Calculated properties

compound & symmetry & system & functional & remark & result \\
\hline
Ti3B4 & #12 & indium replacing titanium (In_{Ti}) (7-fold site), site fraction 1/15 & DFT (r2SCAN) & - & density of states within about 0.4 eV of the Fermi level 0.336 states/eV per atom \\
Ta5Mo4Ni(110) surface & #123 & slab thickness = 9.0 Å & r²SCAN+rVV10 & - & surface energy 3.06 J/m² \\
PbSnRu2O6 & #146 & chromium replacing ruthenium (Cr_{Ru}) (site 1 of 2), site fraction 1/6 & vdW-DF-cx & doubtful: the run may have ended in a false, metastable or unconverged electronic or spin state & density of states within about 0.4 eV of the Fermi level 0.680 states/eV per atom; spin polarisation near the Fermi level -14.18 %; net spin moment of the cell 3.076 μB; largest spin moment on one atom 0.598 μB \\
Al2Rh2Ni3Ag & #115 & - & DFT (r2SCAN) & - & computed band gap 0.00 eV \\
CuNiCo6Al4 & #139 & - & DFT (LDA) & - & density of states within about 0.4 eV of the Fermi level 1.048 states/eV per atom; spin polarisation near the Fermi level -33.12 %; largest spin moment on one atom 0.605 μB \\
CaRhGa3 & #107 & - & r²SCAN+rVV10 & - & density of states within about 0.2 eV of the Fermi level 0.473 states/eV per atom \\
CsHgAlF6 & #149 & neutral mercury interstitial (Hg_{i}), 27-site supercell, all Δμ = 0 relative to the elemental phases & DFT (LDA) & doubtful: it includes the strain energy of another functional's geometry & formation energy 0.54 eV \\
CsRbK2Cl4 & P2/m & neutral Cl interstitial, 32-atom cell, from the pure elements & r²SCAN+rVV10 & doubtful: it includes the strain energy of another functional's geometry & formation energy 0.73 eV \\
wurtzite-stannite Cu2HgSiSe4 & - & gallium replacing silicon (Ga_{Si}), site fraction 1/4 & hybrid DFT (HSE06) & doubtful: it includes the strain energy of another functional's geometry & substitution energy 0.23 eV \\
ordered YSc1.5In0.5N3 & #99 & cadmium replacing indium (Cd_{In}), site fraction 1/4 & DFT-PBEsol & - & computed gap between filled and empty levels 0.000 eV \\
Ni12ZnSb3 & #123 & silver replacing nickel (Ag_{Ni}) (site 3 of 5), x_Ag = 4.17% & r²SCAN+rVV10 & - & density of states within about 0.4 eV of the Fermi level 0.723 states/eV per atom \\
Zr3PdNi3As4 & #6 & - & DFT (r2SCAN) & - & lattice constant a 6.512 Å; lattice constant b 3.856 Å; lattice constant c 7.273 Å \\